{"compound": "the reaction Ru(cyclo[CCH2CH2CHCHCH2CH2CH])* → Ru* + cyclo[CCH2CH2CHCHCH2CH2CH]* on Ru(0001)", "method": "harmonic transition-state theory on r2SCAN+rVV10//rev-vdW-DF2", "remark": "the same calculation in rev-vdW-DF2 missed its lab check on barriers; only an estimate, as no saddle converged", "decadic logarithm of the forward rate coefficient in s⁻¹ at 200 °C": 2.8, "decadic logarithm of the forward rate coefficient in s⁻¹ at 300 °C": 4.6, "decadic logarithm of the forward rate coefficient in s⁻¹ at 400 °C": 5.8, "log10(k_rev/s⁻¹) at 300 °C, per site at unit coverages": 2.7}